Calculated properties

O7 P2 Tl4 in C2/c, no. 15 / r2SCAN / thallium 6s occupation number per atom: 1.8 / Tl 6s-band center vs. VBM (occupied states): -2.55 eV / thallium 6p occupation number per atom: 0.6 / Tl 6p-band center vs. VBM (occupied states): -2.64 eV / phosphorus 3p occupation number per atom: 1.1 / P 3p-band center vs. VBM (occupied states): -5.21 eV
I8 K2 Sr3 in C2/m, no. 12 / r²SCAN+rVV10 / potassium 3p occupation number per atom: 6.0 / K 3p-band center vs. VBM (occupied states): -12.53 eV / iodine 5p occupation number per atom: 5.7 / I 5p-band center vs. VBM (occupied states): -0.89 eV
Ba1 O56 P4 W16 in C2/m, no. 12 / r²SCAN+U / barium 5p occupation number per atom: 6.0 / barium 5p band centre (filled states only, Fermi level at zero): -13.64 eV / tungsten 5d occupation number per atom: 3.1 / tungsten 5d band centre (filled states only, Fermi level at zero): -6.60 eV / phosphorus 3p occupation number per atom: 0.9 / phosphorus 3p band centre (filled states only, Fermi level at zero): -8.39 eV
Bi3 Cl3 Eu1 O4 in I4mm, no. 107 / r²SCAN+rVV10 / bismuth 6p occupation number per atom: 1.5 / bismuth 6p band centre (filled states only, Fermi level at zero): -6.43 eV / oxygen 2p occupation number per atom: 4.7 / oxygen 2p band centre (filled states only, Fermi level at zero): -5.35 eV / chlorine 3p occupation number per atom: 5.5 / chlorine 3p band centre (filled states only, Fermi level at zero): -5.18 eV
Br4 Cl3 S1 Ta3 in P3m1, no. 156 / r²SCAN+rVV10 / chlorine 3p occupation number per atom: 5.2 / Cl 3p-band center vs. VBM (occupied states): -5.06 eV
Cu1 Li4 O6 Te1 in C2, no. 5 / r²SCAN+U / oxygen 2p occupation number per atom: 5.2 / O 2p-band center vs. VBM (occupied states): -2.71 eV
Co5 Ru1 Sc6 in Immm, no. 71 / r2SCAN / scandium 3d occupation number per atom: 2.0 / scandium 3d band centre (filled states only, Fermi level at zero): -1.64 eV / cobalt 3d occupation number per atom: 7.9 / cobalt 3d band centre (filled states only, Fermi level at zero): -1.55 eV / ruthenium 4d occupation number per atom: 7.6 / ruthenium 4d band centre (filled states only, Fermi level at zero): -1.84 eV
As1 Bi1 Hf1 Zr1 in P-3m1, no. 164 / r2SCAN / hafnium 5d occupation number per atom: 3.1 / hafnium 5d band centre (filled states only, Fermi level at zero): -2.83 eV / zirconium 4d occupation number per atom: 3.1 / zirconium 4d band centre (filled states only, Fermi level at zero): -2.59 eV / bismuth 6s occupation number per atom: 1.6 / bismuth 6s band centre (filled states only, Fermi level at zero): -11.34 eV
ScRhPdBi in F-43m / r2SCAN / bismuth 6s occupation number per atom: 1.7 / bismuth 6s band centre (filled states only, Fermi level at zero): -11.89 eV / bismuth 6p occupation number per atom: 3.4 / bismuth 6p band centre (filled states only, Fermi level at zero): -4.14 eV
L21 TmAu2In / r2SCAN / indium 5p occupation number per atom: 2.5 / indium 5p band centre (filled states only, Fermi level at zero): -3.31 eV
C11H11ClN2Sn in P-1, no. 2 / r²SCAN+rVV10 / nitrogen 2p occupation number per atom: 3.5 / N 2p-band center vs. VBM (occupied states): -5.28 eV / hydrogen 1s occupation number per atom: 0.7 / H 1s-band center vs. VBM (occupied states): -5.96 eV / tin 5s occupation number per atom: 1.7 / Sn 5s-band center vs. VBM (occupied states): -4.78 eV
LaAgIn3 in C2/m / r2SCAN / indium 5s occupation number per atom: 1.2 / indium 5s band centre (filled states only, Fermi level at zero): -5.33 eV / indium 5p occupation number per atom: 2.0 / indium 5p band centre (filled states only, Fermi level at zero): -2.87 eV
Ca1 Ge2 Mn1 O7 in C2, no. 5 / r²SCAN+U / oxygen 2p occupation number per atom: 5.0 / O 2p-band center vs. VBM (occupied states): -2.41 eV
Mg2MnPd9 in P4/mmm / r2SCAN / manganese 3d occupation number per atom: 5.4 / manganese 3d band centre (filled states only, Fermi level at zero): -2.98 eV / palladium 4d occupation number per atom: 9.4 / palladium 4d band centre (filled states only, Fermi level at zero): -2.61 eV
Cs2 Eu1 F5 in C2/m, no. 12 / r2SCAN / cesium 5p occupation number per atom: 5.9 / Cs 5p-band center vs. VBM (occupied states): -6.10 eV / europium 5d occupation number per atom: 1.0 / Eu 5d-band center vs. VBM (occupied states): -3.24 eV / europium 4f occupation number per atom: 6.1 / Eu 4f-band center vs. VBM (occupied states): -0.65 eV
Ti5Al in P-62m / r2SCAN / titanium 3d occupation number per atom: 2.9 / titanium 3d band centre (filled states only, Fermi level at zero): -1.33 eV / aluminum 3p occupation number per atom: 2.6 / aluminum 3p band centre (filled states only, Fermi level at zero): -2.59 eV
Ag1 Mg3 Y1 in P2_1/m, no. 11 / r2SCAN / yttrium 4d occupation number per atom: 2.5 / yttrium 4d band centre (filled states only, Fermi level at zero): -1.60 eV / silver 4d occupation number per atom: 9.8 / silver 4d band centre (filled states only, Fermi level at zero): -5.55 eV
Mn(SO4)(OH)·2H2O in P2_1/c, no. 14 / r²SCAN+U+rVV10 / manganese 3d occupation number per atom: 4.9 / Mn 3d-band center vs. VBM (occupied states): -3.76 eV / hydrogen 1s occupation number per atom: 0.3 / H 1s-band center vs. VBM (occupied states): -7.62 eV / sulfur 3p occupation number per atom: 1.2 / S 3p-band center vs. VBM (occupied states): -6.78 eV
Li2 Na1 Se4 Ta1 in P-42m, no. 111 / r²SCAN+rVV10 / tantalum 5d occupation number per atom: 3.8 / selenium 4p occupation number per atom: 4.8 / Se 4p-band center vs. VBM (occupied states): -1.35 eV
Fe1 La2 Mn1 O6 in P-1, no. 2 / r²SCAN+U / lanthanum 5d occupation number per atom: 1.1 / La 5d-band center vs. VBM (occupied states): -4.33 eV / lanthanum 4f occupation number per atom: 0.2 / La 4f-band center vs. VBM (occupied states): -3.44 eV / manganese 3d occupation number per atom: 4.8 / Mn 3d-band center vs. VBM (occupied states): -5.16 eV
MgVPd6 in P4/mmm / r2SCAN / vanadium 3d occupation number per atom: 3.7 / vanadium 3d band centre (filled states only, Fermi level at zero): -2.17 eV / palladium 4d occupation number per atom: 9.4 / palladium 4d band centre (filled states only, Fermi level at zero): -2.86 eV
Li3PaO4 in I4/mmm / r2SCAN / protactinium 6d occupation number per atom: 1.7 / Pa 6d-band center vs. VBM (occupied states): -3.55 eV / protactinium 5f occupation number per atom: 1.6 / Pa 5f-band center vs. VBM (occupied states): -1.96 eV / oxygen 2p occupation number per atom: 4.8 / O 2p-band center vs. VBM (occupied states): -2.38 eV
Cs2Ag3Br5 in C2/m / r²SCAN+rVV10 / cesium 5p occupation number per atom: 6.0 / Cs 5p-band center vs. VBM (occupied states): -7.33 eV / silver 4d occupation number per atom: 9.9 / Ag 4d-band center vs. VBM (occupied states): -2.39 eV / bromine 4p occupation number per atom: 5.6 / Br 4p-band center vs. VBM (occupied states): -2.10 eV
HfMnIn5 in P4/mmm / r2SCAN / hafnium 5d occupation number per atom: 3.2 / hafnium 5d band centre (filled states only, Fermi level at zero): -2.40 eV / manganese 3d occupation number per atom: 5.7 / manganese 3d band centre (filled states only, Fermi level at zero): -2.76 eV / indium 5s occupation number per atom: 1.1 / indium 5s band centre (filled states only, Fermi level at zero): -5.99 eV
Mn1 Mo1 Ta1 Ti1 in F-43m, no. 216 / r2SCAN / manganese 3d occupation number per atom: 5.7 / manganese 3d band centre (filled states only, Fermi level at zero): -2.24 eV
Al10 Mn2 U1 in Cmcm, no. 63 / r2SCAN / uranium 6d occupation number per atom: 3.0 / uranium 6d band centre (filled states only, Fermi level at zero): -2.96 eV / uranium 5f occupation number per atom: 3.0 / uranium 5f band centre (filled states only, Fermi level at zero): -0.59 eV / manganese 3d occupation number per atom: 6.0 / manganese 3d band centre (filled states only, Fermi level at zero): -2.15 eV
Ag5 Ca6 Sn1 in Immm, no. 71 / r2SCAN / silver 4d occupation number per atom: 9.9 / silver 4d band centre (filled states only, Fermi level at zero): -4.92 eV / tin 5s occupation number per atom: 1.7 / tin 5s band centre (filled states only, Fermi level at zero): -7.07 eV / tin 5p occupation number per atom: 4.2 / tin 5p band centre (filled states only, Fermi level at zero): -1.58 eV
B2 TmMg in Pm-3m, no. 221 / r2SCAN / thulium 5d occupation number per atom: 2.5 / thulium 5d band centre (filled states only, Fermi level at zero): -1.18 eV
La2 O3 Y1 in P-3m1, no. 164 / r2SCAN / lanthanum 5d occupation number per atom: 1.8 / lanthanum 5d band centre (filled states only, Fermi level at zero): -2.81 eV / lanthanum 4f occupation number per atom: 0.2 / lanthanum 4f band centre (filled states only, Fermi level at zero): -2.52 eV / yttrium 4d occupation number per atom: 1.4 / yttrium 4d band centre (filled states only, Fermi level at zero): -4.89 eV
Al20 Ce1 V2 in Fd-3m, no. 227 / r2SCAN / cerium 5d occupation number per atom: 2.8 / cerium 5d band centre (filled states only, Fermi level at zero): -3.21 eV / cerium 4f occupation number per atom: 1.2 / cerium 4f band centre (filled states only, Fermi level at zero): -0.55 eV / vanadium 3d occupation number per atom: 4.3 / vanadium 3d band centre (filled states only, Fermi level at zero): -2.17 eV
Sr3GeO5 in P4/ncc / r2SCAN / germanium 4s occupation number per atom: 0.5 / Ge 4s-band center vs. VBM (occupied states): -7.04 eV / germanium 4p occupation number per atom: 1.0 / Ge 4p-band center vs. VBM (occupied states): -4.28 eV / oxygen 2p occupation number per atom: 5.2 / O 2p-band center vs. VBM (occupied states): -2.20 eV
Cs3Rb3AlF8 in R-3m / r2SCAN / fluorine 2p occupation number per atom: 5.8 / fluorine 2p band centre (filled states only, Fermi level at zero): -6.71 eV